Simulation summary

With r²SCAN, we obtain for SrPtCu2 (R3m) a ħω_p (intraband, unscreened) of 5.02 eV, a lowest principal unscreened plasma frequency of 3.44 eV, a ħω of the lowest plasmon of 6.93 eV, a localized surface plasmon resonance quality factor −ε_1/ε_2 at 633 nm of 0.26, a solar absorptance of an opaque sample of 43 % and a daylight transmittance of a 10 nm film of 41 %.

Calculations on LaPtZn4 (Pmma) with r²SCAN yield a volume of 18.9 Å³/atom.

With HSE, we obtain for CrTiSbO6 (P42nm) a calculated minimum direct energy gap of 3.36 eV and a calculated E_g (with SOC) of 3.36 eV.

With r²SCAN, we obtain for HoCu2Ge2 (I4/mmm) a minimum Cu–Ge interatomic distance of 2.41 Å and a minimum Ho–Ge interatomic distance of 3.08 Å.

With r²SCAN, we obtain for Ba4RhO6 (I4/mmm) an interband ε_2 at 3 eV of 1.8 and an interband ε_2 at 5 eV of 3.9.

With r2SCAN+rVV10, we obtain for Sr3SnS4 (Pmmm) a Sn 5s electron count per atom (filled states) of 1.9, an occupied Sn 5s band center relative to the valence band maximum of -5.51 eV, a Sn 5p electron count per atom (filled states) of 1.6, a S 3p electron count per atom (filled states) of 5.2 and an occupied S 3p band center relative to the valence band maximum of -2.48 eV.

Calculations on ScZrCuZn (F-43m) with r²SCAN yield a CIELAB lightness L* of 72, a color coordinate a* of 4, a b* of 5 and a C* (CIELAB color) of 6.

With r²SCAN, we obtain for L10 VRh a minimum V–Rh interatomic distance of 2.64 Å.

With r²SCAN, we obtain for MgAg6Zn6 (Immm) a Bader volume averaged over Mg sites of 7.3 Å3, a Bader volume averaged over Ag sites of 19.9 Å3 and a Bader volume averaged over Zn sites of 13.9 Å3.

Calculations on NaLiMnO3 (C2/m) with r2SCAN+U yield a magnetization M of 0.50 Bohr magnetons per atom.

With r2SCAN+U, we obtain for BaCoPuO6 (P-31c) a magnetization M of 0.11 Bohr magnetons per atom.

With r²SCAN, we obtain for La2RhGe2 (C2/m) an elastic stiffness constant C46 of -4.2 GPa.